Computed values

## tetragonal Sr3Mn2O7 [#139], substitutional Re on the Mn site (ReMn), 1-in-8 replacement
HSE06 results
remark: not the ground state; doubtful: the moment doesn't fit the electron count, so bands are partly filled on this k-mesh
calculated ε(lowest unoccupied) − ε(highest occupied): 0.000 eV
total spin magnetic moment of the cell: 23.5 Bohr magnetons
maximum spin magnetic moment on a single atom: 3.340 Bohr magnetons

## rhombohedral Hf4C3 [#166], (10-11) surface, 14.1 Å thick
N12 results
calculated electronic band gap: 0.00 eV

## tetragonal LaCu2GaGe [#129]
PET-OMAD-S (machine-learned potential) results
elastic modulus C44: 49.82 GPa
VRH Poisson's ratio: 0.309

## Al2BP3 [Cm], neutral B vacancy (site 2 of 2), 72-atom cell, from the pure elements
LDA results
remark: doubtful: it includes the strain energy of another functional's geometry
energy of formation: 2.55 eV

## rhombohedral molybdenum(IV) sulfide
HSE06 results
calculated electronic band gap: 1.45 eV

## AuTlSb [Pna21], neutral Tl-on-Sb antisite (site 2 of 2), 24-atom cell
r²SCAN results
mean outward relaxation of the nearest neighbours around the defect: 0.105 Å
displacement d_max of the most displaced host atom: 0.165 Å

## orthorhombic ordered Ga0.125Al0.875As [#38], neutral As-on-Al antisite defect (AsAl) (site 1 of 4), 64 atoms per supercell, pure elements as reference
PET-OMat-S (machine-learned potential) results
energy of formation: 2.04 eV

## tetragonal BaGa3Al4 [#123], substitutional Ge on the Ga site (GeGa) (8-fold site), 1-in-24 replacement
r²SCAN results
N(E) within ~0.4 eV of E_F: 0.207 states/eV per atom

## cubic molybdenum (Mo) [#229], substitutional Sr atom (SrMo), 6.25% Sr-doped
r²SCAN+rVV10 results
N(E) within ~0.4 eV of E_F: 0.605 states/eV per atom

## monoclinic Zr3SiGe2 [#15]
PET-OMAD-S (machine-learned potential) results
Hill-averaged shear modulus G_H: 75.95 GPa
Young's modulus (Voigt–Reuss–Hill average): 190.3 GPa
maximum zone-centre vibrational frequency of the computational cell: 346.2 cm⁻¹
excess enthalpy over a mechanical mixture of Cmcm ZrSi and Cmcm ZrGe: 6.707 meV per atom
VRH Poisson's ratio: 0.253
speed of sound (longitudinal, polycrystalline): 5.776 km s⁻¹

## tetragonal SrAg2GaS4 [#121], (100) surface, 13.5 Å thick
HSE06 results
remark: doubtful: the cells may differ in a second way, such as a distortion that only some of them made, so their differences needn't come from the stated change
N(E) within ~0.2 eV of E_F: 0.322 states/eV per atom

## tetragonal B2Si2Ge2AsP [#81]
r²SCAN results
mean atomic volume: 16.5 Å³/atom